Computed values

At the PET-OMAD-S (machine-learned potential) level, KAg4In6 (P-6m2) shows a lowest optical phonon frequency at Γ (imaginary shown as negative) of 42.99 cm-1.
At the PET-OMAD-S (machine-learned potential) level, In2AlPSb2 (Imm2) shows a lowest optical phonon frequency at Γ (imaginary shown as negative) of 38.09 cm-1.
At the PET-OMAD-S (machine-learned potential) level, a sheet of CuTe shows a lowest optical phonon frequency at Γ (imaginary shown as negative) of 63.41 cm-1.
According to PBE, TiO2 (Fd-3m) (+3% biaxial strain in (001), no Poisson relaxation) has a lowest optical phonon frequency at Γ (imaginary shown as negative) of 133.9 cm-1, an average ε_∞ of 3.291, an isotropically averaged refractive index n(λ → ∞) of 1.814 and an extraordinary minus ordinary refractive index of -0.030. In the lab, unstrained TiO2 (phase not stated) shows a refractive index of 2.5 (white pigment) and a size of the birefringence of 0.287 (single crystal). In the lab, unstrained TiO2 (rutile, P42/mnm) shows an electronic permittivity of 7.37 (weighted mean over directions).
According to MACE-MPA-0 (machine-learned potential), HgMnS2 (P3m1) (on the lattice of HgZnS2) has a lowest optical phonon frequency at Γ (imaginary shown as negative) of 34.81 cm-1.
At the rev-vdW-DF2 level, SrGa2 (P6/mmm) shows a lowest optical phonon frequency at Γ (imaginary shown as negative) of 66.91 cm-1.
At the MACE-MPA-0 (machine-learned potential) level, PtNi2TeO6 (R3) shows a lowest optical phonon frequency at Γ (imaginary shown as negative) of 137.4 cm-1.
At the PET-OMat-S (machine-learned potential) level, NbWMo2 (Fm-3m) shows a lowest optical phonon frequency at Γ (imaginary shown as negative) of 179.6 cm-1.
At the MACE-MPA-0 (machine-learned potential) level, K6BiSbO8 (P2) shows a lowest optical phonon frequency at Γ (imaginary shown as negative) of -29.87 cm-1.
At the MACE-MPA-0 (machine-learned potential) level, GaAl2AsSb2 (Cm) shows a lowest optical phonon frequency at Γ (imaginary shown as negative) of 63.15 cm-1.
At the MACE-MPA-0 (machine-learned potential) level, Ti7IrSi8 (Pm) shows a lowest optical phonon frequency at Γ (imaginary shown as negative) of 62.94 cm-1.
According to CHGNet 0.3.0 (machine-learned potential), ordered W0.5Mo0.5O3 (P4cc) ((100)-plane biaxial strain: -1.5%) has a lowest optical phonon frequency at Γ (imaginary shown as negative) of -127.6 cm-1.
According to LDA, Cs2NaYF6 (Fm-3m) has a lowest optical phonon frequency at Γ (imaginary shown as negative) of 74.31 cm-1, an average ε_∞ of 2.436, an isotropically averaged refractive index n(λ → ∞) of 1.561 and an extraordinary minus ordinary refractive index of 0.000.
According to PBEsol, h-TiAl2 has a lowest optical phonon frequency at Γ (imaginary shown as negative) of 221.0 cm-1.
At the MACE-MPA-0+D3(BJ) (machine-learned potential) level, Sn2GeSiO8 (Cmmm) shows a lowest optical phonon frequency at Γ (imaginary shown as negative) of 125.7 cm-1.
According to PET-OMat-S (machine-learned potential), Ti4Ir7Co (C2/m) has a lowest optical phonon frequency at Γ (imaginary shown as negative) of -105.4 cm-1.
According to PET-OMat-S (machine-learned potential), Ca2LaFeO6 (R-3) has a lowest optical phonon frequency at Γ (imaginary shown as negative) of 144.9 cm-1.
According to MACE-MPA-0 (machine-learned potential), LiAgSb2O6 (R32) has a lowest optical phonon frequency at Γ (imaginary shown as negative) of -173.5 cm-1.
At the SevenNet-0 (machine-learned potential) level, a sheet of ZrPtS4 (+1% in-plane uniaxial strain perpendicular to the shortest lattice vector) shows a lowest optical phonon frequency at Γ (imaginary shown as negative) of 37.23 cm-1.
At the PBEsol level, Ca3O2Se (P-3m1) shows a lowest optical phonon frequency at Γ (imaginary shown as negative) of 117.4 cm-1.
At the PBE level, ordered Sn0.5Si0.5O2 (C2) shows a lowest optical phonon frequency at Γ (imaginary shown as negative) of 39.61 cm-1, an average ε_∞ of 2.696 and an isotropically averaged refractive index n(λ → ∞) of 1.642.
At the SevenNet-0 (machine-learned potential) level, EuZnAlP2 (P21/m) shows a lowest optical phonon frequency at Γ (imaginary shown as negative) of 61.72 cm-1.
According to PET-MAD-S 1.6 (machine-learned potential), antiperovskite Sc3InC (Pm-3m) has a lowest optical phonon frequency at Γ (imaginary shown as negative) of 141.8 cm-1.
At the CHGNet 0.3.0 (machine-learned potential) level, LuTaO4 (P2/c) shows a lowest optical phonon frequency at Γ (imaginary shown as negative) of 76.73 cm-1.
At the PET-OMat-S (machine-learned potential) level, YHfN2 (P4/mmm) shows a lowest optical phonon frequency at Γ (imaginary shown as negative) of 169.8 cm-1.
According to PBE, ZB InAs ((001)-plane biaxial strain: -2%) has a lowest optical phonon frequency at Γ (imaginary shown as negative) of 205.4 cm-1.
At the SevenNet-l3i5 (machine-learned potential) level, Li2MgNb2O7 (I4/mmm) shows a lowest optical phonon frequency at Γ (imaginary shown as negative) of -251.3 cm-1.
According to GFN1-xTB (tight binding), ordered Si0.5Ge0.5 (Pmma) ((010)-plane biaxial strain: -3%) has a lowest optical phonon frequency at Γ (imaginary shown as negative) of 76.18 cm-1.
According to PBEsol, ordered Cs0.5Rb0.5Cl (P-3m1) (+3% biaxial strain in (0001), no Poisson relaxation) has a lowest optical phonon frequency at Γ (imaginary shown as negative) of 38.47 cm-1 and an average ε_∞ of 2.391.
At the MACE-MPA-0 (machine-learned potential) level, ordered Hf0.5Zr0.5N (P-3m1) shows a lowest optical phonon frequency at Γ (imaginary shown as negative) of 92.05 cm-1.
At the LDA level, InAl2P2As (P3m1) shows a lowest optical phonon frequency at Γ (imaginary shown as negative) of 56.05 cm-1.
According to PBE, MgGeN2 (P3m1) has a lowest optical phonon frequency at Γ (imaginary shown as negative) of 156.7 cm-1.